compound, space group, method, NN Mo–F separation [Å], NN Ba–F separation [Å]
BaMoF5, P212121, r2SCAN+U, 2.03, 2.68